Calculated properties

silicon-doped rutile GeO2 (P42/mnm), 6.25% Ge-site substitution, 2.2×10²¹ cm⁻³, periodic array of neutral dopants, at the undoped r2SCAN lattice, site symmetry mmm / r2SCAN (remark: not checked against measurements) / average first-shell distance around silicon: 1.812 Å / shortest nearest-neighbour bond length at the silicon atom: 1.798 Å / longest Si nearest-neighbor bond length: 1.841 Å / magnitude of the Si off-centring from the lattice site: 0.00 Å / mean NN distance d_NN of the replaced atom (undoped host): 1.888 Å